Calculated properties

Calculations on a (10-10)-oriented surface of hexagonal SZn (9.8 Å film) with HSE06@PBE yield an ionisation energy of 6.79 eV. In experiments on SZn (phase not stated), the ionisation energy is 7.5 eV (photothreshold).

Calculations on a (11-20)-oriented surface of BeCdSSe (No. 160) (5.8 Å film) with DFT (PBE) yield an ionisation energy of 6.00 eV.

With HSE06@PBE, we obtain for a (100)-oriented surface of Al3As2P (No. 119) (10.0 Å film) an ionisation energy of 5.83 eV.

Calculations on the (100) surface of GaNbO4 (C2/m) (6.0 Å film) with DFT-LDA yield an ionisation energy of 7.83 eV.